At the r²SCAN+SOC level, orthorhombic Be1 Pd3 [Cmcm] (r2SCAN structure, axes a < c < b) shows an average Fermi velocity of 6.85 ×10⁵ m/s.

According to HSE06+rVV10 on r²SCAN+rVV10 geometries, one Fe atom on a free-standing octahedral (1T) SnS2 monolayer missing one S atom from the upper face and a nearest S atom from the lower face (remark: the same calculation in r2SCAN+rVV10 missed its lab check; a lower state that displaces an atom of the sheet isn't counted) has an E_ads at the most favorable site, referenced to the isolated atom, positive for binding of 3.22 eV and a relative energy of the deepest site (zero: adatom on pristine sheet) of -0.24 eV.